1. Cs2Te3 [Immm], Se substituting for Te (4-fold site), 1 in 21: r²SCAN substitution energy 0.34 eV
2. monoclinic ZnHg$_{3}$S$_{2}$Se$_{2}$ [C2]: Stillinger-Weber (force field) shear modulus (Hill average) 23.82 GPa, Young's modulus (Hill average) 63.62 GPa, highest zone-centre vibration of the computed cell 409.2 cm⁻¹, energy of mixing from Hg2SSe and Zn2SSe in the I-42d structure 7.179 meV/atom, Poisson's ratio (Hill average) 0.335, longitudinal speed of sound in a polycrystal 3.623 km/s